Crystal & Symmetry & System & Method & Remark & Result \\
\hline
a-InGaZnO (In:Ga:Zn = 1:4:1) & - & O atom (bonded to 2 Ga and 1 Zn; 3.19 Å from the defect) at interstitial H (charge +1; as a hydroxyl; nearest metals Zn at 2.4 Å, Ga at 2.6 Å, In at 2.7 Å, Ga at 2.9 Å and Ga at 3.3 Å) & HSE06 on r2SCAN geometries & such values missed their lab check; a learned potential made the glass & ¹⁷O quadrupole coupling C_Q (eQV_zz/h) 5.48 MHz \\
Al(acac)(CH3)2* → Al(CH3)2* + acac* step on the aluminum-terminated Ni2Al3(10-11) surface & - & acac: acetylacetonate & rev-vdW-DF2 & this method puts whole depositions too far uphill & energy change of the surface reaction, each species adsorbed on its own 0.60 eV \\
one Ar atom on free-standing graphene with a four-atom hole (one C and its three neighbours) & - & - & r2SCAN+rVV10 & - & zero-point energy shift of the penetration transition state relative to the free-gas limit 0.048 eV \\
ferroelectric o-phase (Pca21) Hf0.5Zr0.5O2 (001) layer between two grounded Ta-terminated TaN (111) contacts & - & 8 cation planes thick, ordered alloy, rock-salt TaN strained to fit the film, abrupt single-domain model, polarization counted from cubic fluorite, with 1/2 O added and 1/2 H added for each outermost cation at its top interface, polarized toward the top interface & RPBE on r2SCAN+rVV10 geometries & not checked against measurements; an electrode reconstructed; an electrode reconstructed in the reference capacitor & top-interface CBO shift from the stoichiometric-interface value -0.49 eV \\
ZrSi2 & #63 & interstitial Ru & optB86b-vdW on r2SCAN geometries & not checked against measurements & Ru defect formation energy (reference: elemental bulk Ru) -0.63 eV \\
SiHCl2 adsorbed on Si-terminated TaSi2(10-12) precovered with 9.2 Cl per nm² & - & 1.53 nm² cell & rev-vdW-DF2 & this method missed its lab check on clean surfaces; the surface itself rearranges; the layer rearranges into a higher form than its reference, and a lower one may exist; an adsorbed state may be short-lived; the layer has a lower arrangement that the search missed; may include a further rebuilding of the surface; the layer is metastable & reaction energy to form it from the gases HCl, SiH4 and H2 -1.00 eV; ΔE_ads relative to the clean surface (positive = weaker adsorption) 1.46 eV \\
HfO2 with the monoclinic P21/c structure and dual cation substitution by Mg (3.12%) and Ta (6.25%) & - & σ = 0, single SQS configuration, Hf29Ta2MgO64 & PBEsol & not checked against measurements & energy relative to the polar orthorhombic Pca2_1 phase -59.3 meV per formula unit \\
TiB2 & #191 & Ir diffusing by the vacancy mechanism, substitutional on the Ti site, paired with V_Ti & RPBE on r2SCAN geometries & not checked against measurements; activation energies built on it missed their lab check & in-plane migration barrier, (001) plane 5.33 eV; upper bound on the 3D migration barrier 8.56 eV; peak energy of the highest impurity–vacancy exchange step, measured from the most strongly bound impurity–vacancy pair 4.08 eV \\
amorphous Al2O3 with 7.2 OH per nm² & - & C atom (in C12H31MoN4; bonded to 3 H and C; one of 6 alike) of reacted Mo(NtBu)2(NMe2)2 (turned into C12H31MoN4 (with H from the slab, on O)), coverage 0.45 per nm² & PBEsol ΔSCF on r2SCAN+rVV10 geometries & its lab check passed, but had no case like this; one small patch, and a learned potential made the glass; the surface is metastable, as it has a lower form; other products may be lower & C 1s BE (vs. E_vac of the adsorbate-free surface, one-point calibration to experiment) 290.38 eV \\
pristine (110) surface of rutile TiO2 & - & ordered monolayer of the carboxylic acid C11H5F17O2 (R-COOH → RCOO* + H*, R = 1H,1H,2H,2H-perfluorodecyl, H* on a surface anion), 1-molecule cell, 2.61 molecules/nm² & r2SCAN+rVV10 on rev-vdW-DF2 geometries & not checked against measurements; sensitive to the slab's thickness & reaction energy per molecule relative to the uncoated surface and gas-phase molecules (negative = favorable) -2.82 eV \\
Si3H8 adsorbed on Si-terminated MnP-type RhSi(011) (axes b < a < c) precovered with 4.4 PF3 per nm² & - & supercell area of 1.58 nm² & rev-vdW-DF2 & this method missed its lab check on clean surfaces; it may split as it lands; an adsorbed state may be short-lived; it binds differently on the clean surface & ΔE_ads relative to the clean surface (positive = weaker adsorption) 0.72 eV \\
gaseous SiBr3NHC(CH3)3 & - & - & ωB97X-D3(BJ) & - & permanent dipole moment 3.03 D \\
NbAl3 & #139 & D0₂₂ structure, compressive loading in the [100] direction, remaining stresses relaxed & r²SCAN & past the first instability in r2SCAN & transverse strain perpendicular to the loading direction and to [010] at 12% compressive strain 2.7 %; transverse strain perpendicular to the loading direction and to [010] at 13% compressive strain 3.1 %; transverse strain perpendicular to the loading direction and to [010] at 14% compressive strain 3.6 % \\
cubic Y2O3 & Ia-3 & Al on Y's site next to interstitial O, charge +1, spin 1/2, on the Y site with 6 O at a mean 2.28 Å, about C1 symmetry, nucleus: O with 4 Y at 2.23 to 2.33 Å, 2.78 Å from the atom with the most spin & HSE06 & this charge is never the stable one & ¹⁷O A_iso -6.41 MHz; anisotropic part b of the ¹⁷O hyperfine interaction (A∥ = a_iso + 2b) -6.73 MHz; ¹⁷O quadrupolar coupling constant CQ 0.61 MHz; nuclear quadrupole coupling asymmetry η 0.67; atomic spin population (Voronoi partitioning) 0.036 electrons; Ns↑ − Ns↓ in the atom's PAW sphere 0.001 electrons \\
monoclinic HfO2(010) between TiN(001) electrodes & - & added F atom (bonded to 5 Ti at 2.27 to 2.34 Å; in the electrode's outer plane) at F on N's site (in the electrode's outer plane) in a stack & LAK ΔSCF on r2SCAN geometries & atoms' shifts narrowly missed their lab check; one small model of the interface; the stack has a lower, rebuilt form; the oxide's binding energies are probably too high & F 1s BE (vs. EF, calibrated to one measured line) 686.43 eV \\
Re & #194 & substitutional Sc & r²SCAN & not checked against measurements & Sc defect formation energy (reference: elemental bulk Sc) 1.16 eV \\
Ag_i point defect near the interface of a-Al2O3 on a-InGaZn4O7 & - & 0.1 Å from interface 1 on the a-InGaZn4O7 side, q = +3: 4 O neighbours, q = +1: 4 O + 1 Zn neighbours & HSE06 & one site in one model; the defect moves or rebonds away from this site & spin-only total magnetic moment of the supercell, charge state +1 0.00 μB; minimum bond length at the Ag atom (Ag–O bond), charge state +1 2.225 angstrom; IAO partial charge on Ag (charge state +1) 0.75 e \\
B-Ta2O5 & #15 & substitutional Pd impurity at the Ta site & r2SCAN with HSE06 band edges & such peaks were too low in GaN & Eem (radiative h⁺ capture, initial charge -2) 1.77 eV \\
interstitial O in amorphous In-Ga-Zn oxide (In:Ga:Zn = 2:1:3) & - & at a site where it rests at charge 0 as a peroxide ion, with O bonded to Zn at 1.95 Å, Zn at 2.13 Å, In at 2.24 Å, and O bonded to Zn at 2.02 Å, Ga at 2.16 Å, Zn at 2.47 Å, Fermi level at the conduction band minimum, against ½O2 & r²SCAN & a learned potential made the glass; not checked against measurements, and a related check on crystals missed; a single hole may be bound too weakly; one site in one model; a lower form of another sort isn't counted & formation energy in charge state -1 0.41 eV \\
amorphous In-Ga-Zn oxide (In:Ga:Zn = 2:3:1) & - & O atom (neighbours Zn at 1.96 Å (which has 4 O), In at 2.11 Å (5 O), In at 2.23 Å (6 O), In at 2.46 Å (5 O); 2.14 Å from the defect) at an O vacancy (charge +2; the missing O was bonded to 2 In and 1 Ga; nearest metals In at 1.7 Å, Ga at 2.1 Å, In at 2.5 Å, Ga at 2.8 Å and Zn at 3.0 Å) & r2SCAN with a full core hole & such values missed their lab check; a learned potential made the glass; includes a lasting rearrangement of the glass & shift in the O K-edge absorption threshold with respect to the same atom without the defect -0.02 eV; ΔE_centroid (O K-edge XAS, relative to the same atom without the defect) -0.41 eV \\
clean, 2×1-reconstructed (001) face of silicon & - & band of the wag of GeH2 bonded to Ge (one mode per cell) at the reacting site after the step Ge2H6(g) → Ge2H5* + H* (at neighbouring atoms of two dimers in one row (bare Si and bare Ge)), 2.4 nm² surface cell & rev-vdW-DF2 & the product may have lower forms & harmonic normal-mode frequency 465 1/cm \\
In2O3 (amorphous) & - & O atom (bonded to 3 In; 3.15 Å from the defect) at interstitial H (charge -1; as H on metal; nearest metals In at 1.9 Å, In at 2.8 Å, In at 2.8 Å, In at 3.1 Å and In at 3.5 Å) & r²SCAN & not checked against measurements; a learned potential made the glass; usually not the lowest form at this charge; without the cell's charged background, about 0.2 eV higher per unit of positive charge; with the core hole its sign may differ & initial-state contribution to the O 1s binding energy shift from the average over O atoms in the defect-free film -0.49 eV; defect-induced initial-state shift in the O 1s binding energy of the same atom -0.12 eV \\
transition structure for formation of W(CH3)Br4 and Al(CH3)2Br via gas-phase ligand exchange of WBr5 with Al(CH3)3 & - & along the doublet reaction coordinate & ωB97X-V & - & r(W–Br) for the bond being broken 2.53 angstrom; MBO of the breaking W–Br bond 0.87; r(Al–C) for the bond being broken 1.99 angstrom; MBO of the breaking Al–C bond 0.97; forming W–C bond length 3.51 angstrom; MBO of the forming W–C bond 0.12 \\
CoSi2 & #225 & Sn on Si's site near Si on Co's site & PBEsol + defect scattering theory & not checked against measurements & dilute-limit defect resistivity per at.% 7.97 μΩ cm per at.% \\
pristine GaN(10-10) & - & C atom (bonded to 2 H, C and S) of intact adsorbed EtSH, surface concentration Γ = 1.01 nm⁻² & r2SCAN+rVV10 & at best metastable, as a reacted form is lower & interatomic distance between bonded C and H atoms 1.09 angstrom; C–C bond length 1.52 angstrom; interatomic distance between bonded C and S atoms 1.84 angstrom; vertical offset Δz from the highest non-H atom of the pre-adsorption surface 3.0 angstrom \\
MoCl5 adsorbed on Si-terminated Mo3Si(110) precovered with 7.4 Cl per nm² & - & 1.35 nm² cell & rev-vdW-DF2 & the layer rearranges into a higher form than its reference, and a lower one may exist & shortest Cl–Mo bond length between adsorbate and surface 2.45 angstrom; shortest Cl–Si bond length between adsorbate and surface 2.54 angstrom; longest Mo-Cl bond length in the adsorbate 2.56 angstrom \\
elementary step HCOOH* ⟶ HCOO* + H* on an Ir(211) surface precovered with hexafluoroacetylacetonate at 1.6 nm⁻² & - & 1.82 nm² cell, hfac: hexafluoroacetylacetonate & optB88-vdW//rev-vdW-DF2 & not checked against measurements & energy change of the surface reaction, each species adsorbed on its own -0.82 eV \\
the reaction HCOOH* → HCO* + OH* on Mo(110) precovered with 2.3 acac per nm² & - & 1.75 nm² cell, acac: acetylacetonate & r2SCAN+rVV10//rev-vdW-DF2 & the same calculation in rev-vdW-DF2 missed its lab check on clean surfaces' barriers; the layer has a lower arrangement that the search missed; any barrier to entering the layer is left out & transition-state energy referenced to the vapour-phase reactant -0.80 eV \\
aqueous conversion of [Zr(C5H8NO2)(OH)3(H2O)] (distorted octahedral, singlet, ligand bound by 1 amine N and 1 carboxyl O) to [Zr(C5H9NO2)(OH)4(H2O)] (octahedral, singlet, ligand bound by 1 carboxyl O, protonated at amine N) & - & balanced by liquid water; ligand, in any protonation state: L-prolinate & r2SCAN-D4/SMD//B3LYP-D4 with no outer waters & not checked against measurements & change in standard Gibbs free energy at 25 °C 10.4 kJ mol⁻¹ \\
one N2 molecule on free-standing monolayer 1H-MoS2 with a hole of one ring (three Mo and three S columns) & - & chemisorbed & r2SCAN+rVV10 & one such state, which may not be the lowest & out-of-plane distance of the mass center from the middle plane of the sheet 0.53 angstrom; in-plane distance from the molecule's centre of mass to the defect centre 1.03 angstrom; θ_tilt of the molecular axis from the sheet normal 86 °; Bader charge of the molecule -0.21 e; shortest N(molecule)–Mo(sheet) distance 2.13 angstrom; intramolecular N-N bond length 1.112 angstrom \\
bare β-Ga2O3(010) & - & ordered monolayer of the sulfonic acid C12H26O3S (R-SO3H → RSO3* + H*, R = dodecyl, H* on a surface anion), 1.46 molecules per nm², 1 per cell & rev-vdW-DF2 & this kind of calculation missed its lab check & height of the monolayer's topmost atom above that of the uncoated surface, excluding hydrogen atoms 6.7 angstrom \\
4H-SiC & P63mc & Cl on C's site next to Ga on Si's site, 4H polytype, charge +1, spin 1/2, on the hexagonal site of C and the hexagonal site of Si, about Cs symmetry, nucleus: Si with 4 C at 1.87 to 1.90 Å, 3.15 Å from the atom with the most spin, mean of 2 alike & DD-PBE0 on HSE06 geometries & the isotropic part lacks core polarization & ²⁹Si a_iso -23.9 MHz; A_dip(²⁹Si) (A∥ = A_iso + 2A_dip) -1.45 MHz \\